Computed values

| Compound | Case | Method | Remark | Result |
|---|---|---|---|---|
| P in place of one Ti atom 3.1 Å below the Si/Ti-terminated TiSi(210) surface | axes b < c < a, P relaxes off the site | rev-vdW-DF2 | metastable, as a structure with a displaced host atom lies lower | height h of P above the top atoms of the bare surface -2.19 Å; off-center displacement of P 1.21 Å; P–Si NN distance 2.31 Å; P–Ti NN distance 2.38 Å; Bader charge of the phosphorus atom -1.14 e; greatest distance moved by a host atom 0.72 Å |
| P in place of one Cu atom 2.5 Å below the Cu(110) surface | - | rev-vdW-DF2 | - | height h of P above the top atoms of the bare surface -2.54 Å; off-center displacement of P 0.07 Å; P–Cu NN distance 2.48 Å; Bader charge of the phosphorus atom -0.42 e; greatest distance moved by a host atom 0.06 Å |
| one phosphorus atom incorporated in MnP-type RhSi at the silicon lattice site 1.4 Å below the (011) surface terminated by silicon | b < a < c setting | rev-vdW-DF2 | - | height h of P above the top atoms of the bare surface -1.34 Å; off-center displacement of P 0.07 Å; P–Rh NN distance 2.37 Å; P–Si NN distance 2.53 Å; Bader charge of the phosphorus atom -0.11 e; greatest distance moved by a host atom 0.07 Å |
| P in place of one Rh atom in the top plane of the Rh(110) surface | - | rev-vdW-DF2 | - | height h of P above the top atoms of the bare surface -0.28 Å; off-center displacement of P 0.28 Å; P–Rh NN distance 2.34 Å; Bader charge of the phosphorus atom -0.02 e; greatest distance moved by a host atom 0.04 Å |